{"compound": "bare Ru(0001) surface", "system": "tricarbonyl(trimethylenemethane)ruthenium adsorbed on a full inhibitor layer of (dimethylamino)dimethyl(octyl)silane (bound by SiMe2(nOct)(NMe2) → SiC12H28N* + ½ H2; 1.9 per nm²), less one molecule per cell,, cell footprint 1.57 nm²", "method": "r2SCAN+rVV10", "remark": "not checked against measurements; it binds more strongly between the inhibitors; the reference layer relaxed to a lower form", "molecular ΔE_ads (negative for binding) [eV]": -0.50}
{"compound": "amorphous HfO₂ surface bearing 6.7 OH groups per nm²", "system": "reaction O-H* + Hf(NMe2)4 → O-Hf(NMe2)3* + HNMe2 (Hf(NMe2)4 = tetrakis(dimethylamido)hafnium) at a full inhibitor layer of pinacolborane (bound by HBpin + H* → BC6H12O2* + H2; 3.3 per nm²), cell footprint 1.19 nm²", "method": "r2SCAN+rVV10", "remark": "not checked against measurements; from a constrained structure, not a true saddle; one patch of a glass that a learned potential made", "E_TS relative to the separated reactants [eV]": 5.65, "activation energy E_a referenced to the adsorbed state [eV]": 6.32, "change in transition-state energy due to the inhibitor (inhibited − uninhibited, most favorable site on each) [eV]": 7.70}
{"compound": "W(110) surface covered by half a monolayer of oxygen on triply coordinated sites in a (2×1) pattern", "system": "MoO2Cl2 adsorbed on a full inhibitor layer of aniline (bound by aniline → C6H6N* + ½ H2; 3.5 per nm²), less one molecule per cell,, cell footprint 1.70 nm²", "method": "transition-state theory on rev-vdW-DF2//r2SCAN+rVV10", "remark": "not checked against measurements; with estimated vibrations", "activation energy for molecular desorption from the Arrhenius equation at 400 °C [eV]": 2.06, "log10 of the molecular desorption rate constant in s⁻¹ at 250 °C": -1.6, "log10 of the molecular desorption rate constant in s⁻¹ at 400 °C": 2.8, "log10 of the molecular desorption rate constant in s⁻¹ at 550 °C": 5.6}
{"compound": "clean TiN(100)", "system": "reaction [C9H15N2]* + Ru(tmm)(CO)3 → [C9H15N2]Ru(tmm)(CO)2* + CO (Ru(tmm)(CO)3 = tricarbonyl(trimethylenemethane)ruthenium) at a full inhibitor layer of 1,3-diisopropylimidazol-2-ylidene (bound by IiPr → C9H15N2* + ½ H2; 1.7 per nm²), less one molecule per cell,, cell footprint 1.78 nm²", "method": "optB88-vdW//r2SCAN+rVV10", "remark": "not checked against measurements; a lower path may exist; from a constrained structure, not a true saddle; other bonds change too; the true top may be higher", "E_TS relative to the separated reactants [eV]": 1.70, "activation energy E_a referenced to the adsorbed state [eV]": 3.05}
{"compound": "bare Cu(111) surface", "system": "reaction CoCp(CO)2 → Co(C5H5)(CO)* + CO* (CoCp(CO)2 = dicarbonyl(cyclopentadienyl)cobalt) at a full inhibitor layer of acetylacetone (enol) (bound by Hacac → C5H7O2* + ½ H2; 2.7 per nm²), lateral cell area 1.48 nm², under 10 Pa of gas", "method": "transition-state theory on optB88-vdW//r2SCAN+rVV10", "remark": "not checked against measurements; a higher saddle may lie on the way; the inhibitors move aside, over an unknown barrier; with estimated vibrations", "Arrhenius E_a of the reaction from the adsorbed state at 250 °C [eV]": 0.39, "lg(k/s⁻¹) for the reaction starting from the adsorbed state, 250 °C": 9.4, "log10 of the backward rate constant (s⁻¹) at 250 °C": 9.5, "log10 of the site-normalised forward rate (s⁻¹) at 250 °C, reverse step neglected": 0.6}
{"compound": "Cu₂O(100) with 5.6 bridging OH/nm² standing in for copper's native oxide, carrying the product of the reaction O-H* + MoOF₄ → O-MoOF₃* + HF", "system": "H2 adsorbed, cell footprint 1.43 nm²", "method": "optB88-vdW//r2SCAN+rVV10", "remark": "not checked against measurements; the precursor's own reaction is doubtful", "molecular ΔE_ads (negative for binding) [eV]": -0.10}
{"compound": "β-Si3N4(0001) with 6.0 OH and 6.0 NH per nm², carrying the product of O-H* + Mo(PhEt)2 → O-Mo(PhEt)(PhEt·H)*", "system": "reaction Mo(PhEt)(PhEt·H)* + H2 → MoH(PhEt)* + PhEt·H2, lateral cell area 1.50 nm², under 10 Pa of gas", "method": "transition-state theory on r2SCAN+rVV10", "remark": "not checked against measurements; a higher saddle may lie on the way; a lower path may exist; the reference surface relaxed to a lower form; the slab has a lower form; the surface rearranged as it relaxed; with estimated vibrations", "Arrhenius E_a of the reaction from the adsorbed state at 250 °C [eV]": 1.00, "log₁₀ of the Arrhenius prefactor for the surface reaction starting from the adsorbed state, in s⁻¹, at 250 °C": 11.1, "lg(k/s⁻¹) for the reaction starting from the adsorbed state, 250 °C": 1.5, "log10 of the backward rate constant (s⁻¹) at 250 °C": 10.5, "log10 of the reaction probability per surface collision at 250 °C": -11.6}
{"compound": "α-cristobalite SiO2(101) with 4.9 OCH3 per nm²", "system": "reaction Mo(CO)6 → Mo(CO)5* + CO, 1.63 nm² cell", "method": "ωB97M-V//r2SCAN+rVV10", "remark": "r2SCAN+rVV10 missed its lab check on barriers; a lower, reacted state exists", "activation energy E_a referenced to the adsorbed state [eV]": 1.27}
{"compound": "amorphous MoO3 with 4.1 OH per nm² (a model of molybdenum's native oxide)", "system": "MoCl5 adsorbed on a full inhibitor layer of bis(dimethylamino)dimethylsilane (bound by SiMe2(NMe2)2 + H* → SiC4H12N* + C2H7N; 2.0 per nm²), less one molecule per cell,, 1.46 nm² cell", "method": "HSE06-D3(BJ)//r2SCAN+rVV10", "remark": "not checked against measurements; it binds more strongly between the inhibitors; one patch of a glass that a learned potential made", "molecular ΔE_ads (negative for binding) [eV]": -1.44}
{"compound": "bare Mo(110) surface", "system": "reaction [C4H9S]* + ZnEt2 → Et* + [C4H9S]ZnEt (ZnEt2 = diethylzinc) at a full inhibitor layer of butanethiol (bound by BuSH → C4H9S* + ½ H2; 5.9 per nm²), lateral cell area 1.54 nm², under 10 Pa of gas", "method": "transition-state theory on optB88-vdW//r2SCAN+rVV10", "remark": "not checked against measurements; from a constrained structure, not a true saddle; the products lie above the transition state; the top may be a constrained point on the way into the layer; with estimated vibrations", "log10 of the net rate per site in s⁻¹ at 150 °C, ignoring competing reactions": -30.7, "log10 of the net rate per site in s⁻¹ at 250 °C, ignoring competing reactions": -24.0, "log10 of the net rate per site in s⁻¹ at 350 °C, ignoring competing reactions": -19.4}
{"compound": "pristine amorphous Al₂O₃", "system": "reaction RuCp2 → Ru(C5H5)* + C5H5* (RuCp2 = bis(cyclopentadienyl)ruthenium), cell footprint 1.11 nm²", "method": "optB88-vdW//r2SCAN+rVV10", "remark": "r2SCAN+rVV10 missed its lab check on barriers; a lower path may exist; includes a rearrangement of the surface; one patch of a glass that a learned potential made", "activation energy E_a referenced to the adsorbed state [eV]": 2.53}
{"compound": "bare (010) surface plane of NiSi (Pnma indexing, shortest cell edge along b)", "system": "reaction Ru(dmbd)(CO)3 → Ru(dmbd)(CO)2* + CO* (Ru(dmbd)(CO)3 = tricarbonyl(2,3-dimethylbutadiene)ruthenium), cell footprint 1.13 nm²", "method": "optB88-vdW//r2SCAN+rVV10", "remark": "r2SCAN+rVV10 missed its lab check on barriers; the slab has a lower form", "E_TS relative to the separated reactants [eV]": -1.39}
{"compound": "hydroxylated hexagonal La₂O₃(0001) slab with a surface OH concentration of 10.0 nm⁻²", "system": "reaction O-H* + HfCp(NMe2)3 → O-Hf(C5H5)(NMe2)2* + HNMe2 (HfCp(NMe2)3 = (cyclopentadienyl)tris(dimethylamido)hafnium), lateral cell area 1.20 nm², under 10 Pa of gas", "method": "transition-state theory on r2SCAN+rVV10", "remark": "this method missed its lab check on sticking probabilities; includes a rearrangement of the surface; the slab has a lower form; the surface has many forms, and lower ones may exist", "log10 of the net rate per site in s⁻¹ at 150 °C, ignoring competing reactions": 4.1, "log10 of the net rate per site in s⁻¹ at 250 °C, ignoring competing reactions": 4.0, "log10 of the net rate per site in s⁻¹ at 350 °C, ignoring competing reactions": 3.3, "log10 of the net rate per site in s⁻¹ at 450 °C, ignoring competing reactions": 2.1}
{"compound": "Si(100)-(2×1), with one H on each dimer atom, carrying the product of Si-H* + Ru(cymene)(chd) → Si-Ru(cymene)(chd·H)*", "system": "reaction Ru(cymene)(chd·H)* + H2 → Ru(chd·H)(H2)* + cymene (with further changes of bonds), 1.18 nm² cell", "method": "r2SCAN+rVV10", "remark": "other bonds change too; the precursor's own reaction is doubtful", "bond distance of the new Ru-H bond in the final state [Å]": 1.68}